RPBE//rev-vdW-DF2 run on SiH* → H* + Si* on Si-precovered Rh(211) (20.6 Si atoms/nm²), 1.07 nm² surface supercell (remark: the layer has a lower arrangement that the search missed; the barrier may be too high, as the path starts above the reactants' lowest state; counts from the reactant's rearranged layer; the top may be too high, as its layer is in a higher form than the reactant's; a lower path, on which other bonds change too, may exist) finished: energy of the transition state less that on the clean surface, both relative to the gas = 3.26 eV
optB88-vdW//rev-vdW-DF2 run on dissociation of adsorbed HCOOH into adsorbed COOH and H on Br-precovered Mo(110) (5.3 Br atoms per nm²), 1.12 nm² surface supercell (remark: the same calculation in rev-vdW-DF2 missed its lab check on clean surfaces' barriers; the barrier may be too high, as the path starts above the reactants' lowest state; the layer rearranges into a higher form than its reference, and a lower one may exist) finished: energy of the transition state less that on the clean surface, both relative to the gas = 0.63 eV
RPBE//rev-vdW-DF2 run on RuO₂(ads) → RuO(ads) + O(ads) on Ru(0001) at a CO precoverage of 3.9 nm⁻², 1.02 nm² surface supercell (remark: the clean surface was searched harder than the layer) finished: energy of the transition state less that on the clean surface, both relative to the gas = 0.71 eV
optB88-vdW//rev-vdW-DF2 run on reaction Ir(EtCp)(cod)* → Ir(cod)* + (EtCp)* on Ir(111) precovered with 3.7 NH per nm², 1.61 nm² cell, cod: 1,5-cyclooctadiene (remark: the same calculation in rev-vdW-DF2 missed its lab check on clean surfaces' barriers; the search may have missed a lower arrangement of the layer; the saddle is mainly another motion than the bond's breaking; it binds differently on the clean surface; the clean surface's value is doubtful) finished: energy of the transition state less that on the clean surface, both relative to the gas = 0.60 eV